First-principles data

compound, symmetry, case, functional, remark, result
Si₃N₄-on-silicon system with (001) substrate orientation, -, N atom (bonded to 4 Si at 1.83 to 1.95 Å; 5.4 Å from the defect's centre; 0.6 Å into the amorphous Si3N4 from the interface) at a Si vacancy with added 2 H (charge +1; spin moment 1 μB; 3.8 Å into the Si from the interface) in a stack, PBEsol ΔSCF on HSE06 geometries, atoms' shifts narrowly missed their lab check; one small model of the interface, initial-state part of the N 1s shift (relative to the same atom without the defect) 1.99 eV; final-state (screening) part of the N 1s shift (relative to the same atom without the defect) -0.41 eV
α-Al2O3, R-3c, "C on Al's site, charge +1, C relaxed off the site", r2SCAN, -, displacement of C from the lattice site 0.85 Å
cubic silicon, "Fd3̄m, No. 227", "(111) cleavage with Pb replacing Si atoms at the fracture plane, Pb coverage 1.95 atoms nm⁻² or 1 per 4 primitive 1×1 cells of the plane, no net cell charge, cut through a 2.36 Å interlayer gap, Pb embedded in the bulk before separation", r2SCAN, on a k-mesh that may miss the band edges, calculated band gap (with any defect levels) 0.50 eV
aqueous oxidation of the Si-H bond of Si(OSiH3)3-H (a cluster model of silicon's native oxide) by HOCl, -, "microsolvated by 3 additional H2O, c(etchant) = 1 mol/L, oxidation in multiple steps", PBE0-D3(BJ)/SMD//B3LYP-D4, this method missed its lab check, "Gibbs energy of the reactant complex relative to the separated reactants (25 °C) 37.9 kJ/mol; Gibbs energy of the intermediate relative to the separated reactants (adduct, 25 °C) 73.5 kJ/mol; Gibbs energy of the second transition state relative to the separated reactants (H-O forms, Si-H breaks and O-Cl breaks, 25 °C) 101.5 kJ/mol; Gibbs energy of the product complex relative to the separated reactants (25 °C) -360.7 kJ/mol"
"Si0.5Ge0.5(100)-(2×1), with one H on each dimer atom", -, "O atom (in O3Ru; bonded to Ru, and to Si of the surface) of reacted RuO4 (split into O3Ru (on Ge and Si) and O (on Si)), coverage 0.82 per nm²", r2SCAN+rVV10, one random arrangement of the alloy; other products may be lower, bond length O-Ru 1.96 Å; bond length O-Si (to the surface) 1.62 Å; height above the adsorbate-free surface's top heavy atom 1.6 Å
hexagonal HfRuP, "P6̄2m, No. 189", -, r2SCAN+SOC, not checked against measurements; the lattice has imaginary phonons at 295 K in one or more functionals, ballistic conductance per area (across the (0001) plane) 0.697 ×10¹⁵ S/m²; ballistic conductance per area (across the (10-10) plane) 0.266 ×10¹⁵ S/m²; ballistic conductance per area (across the (11-20) plane) 0.267 ×10¹⁵ S/m²; ballistic conductance per area (across the (10-11) plane) 0.611 ×10¹⁵ S/m²; ballistic conductance per area (mean over all planes) 0.455 ×10¹⁵ S/m²
"4-atom In cluster on bare NiSi(010), in the setting Pnma, whose b is the shortest axis", -, -, r2SCAN+rVV10, "the thin slab distorts; the surface is metastable, as it has a lower form; this method missed its lab check; reactions weren't searched for, so a lower one may exist", "energy of a form that breaks surface bonds, relative to the lowest intact form 0.03 eV"
amorphous-phase InGaZnO₄, -, "O atom (bonded to 1 In and 3 Zn; 3.14 Å from the defect) at interstitial H (charge -1; as H on metal; nearest metals Zn at 1.6 Å, Zn at 1.8 Å, In at 2.7 Å, In at 2.7 Å and Zn at 3.2 Å)", r2SCAN, such values missed their lab check; a learned potential made the glass; usually not the lowest form at this charge; includes a lasting rearrangement of the glass, quadrupole coupling C_Q of ¹⁷O 4.12 MHz; field-gradient asymmetry η 0.36
GeClI₂ + I⁺ dissociation channel of isolated GeClI₃⁺, -, -, ωB97M-V//ωB97X-D3(BJ), not checked against measurements, dissociation energy at 0 K 3.23 eV
bare Cu(111) surface, -, "reaction [C6H6N]* + HfCp2Cl2 → Cl* + [C6H6N]Hf(C5H5)2Cl (HfCp2Cl2 = dichlorobis(cyclopentadienyl)hafnium) at a full inhibitor layer of aniline (bound by aniline → C6H6N* + ½ H2; 5.4 per nm²), simulation cell cross-section 1.48 nm²", rev-vdW-DF2//r2SCAN+rVV10, "not checked against measurements; a surface atom is drawn up, over an unknown barrier", reaction energy (from the separated reactants to the adsorbed products) 0.36 eV; reaction energy (from the separated reactants to the separated products) 1.44 eV
amorphous oxide with a metal composition of In:Ga:Zn = 1:1:2, -, "O atom (bonded to 2 In and 2 Zn; 3.44 Å from the defect) at an O vacancy holding one H (charge -1; as H on metal; the missing O was bonded to 2 In and 2 Zn; nearest metals In at 1.7 Å, Zn at 1.9 Å, Zn at 2.0 Å, Zn at 2.6 Å and Zn at 3.3 Å)", HSE06 on r2SCAN geometries, "such values missed their lab check; a learned potential made the glass; it may ionize in a larger cell; metals trap two of the electrons, and in HSE06 such forms are almost never as stable as charge +1; includes a lasting rearrangement of the glass", quadrupole coupling C_Q of ¹⁷O 3.09 MHz
amorphous In2O3, -, "O atom (bonded to 3 In; 3.21 Å from the defect) at an O vacancy (charge +2; the missing O was bonded to 4 In; nearest metals In at 2.1 Å, In at 2.2 Å, In at 2.9 Å, In at 3.0 Å and In at 3.9 Å)", r2SCAN, "not checked against measurements; a learned potential made the glass; without the cell's charged background, about 0.2 eV higher per unit of positive charge; with the core hole its sign may differ", initial-state O 1s binding-energy shift (relative to its element's mean in the defect-free film) 0.30 eV; initial-state O 1s binding-energy shift (relative to the same atom without the defect) 0.20 eV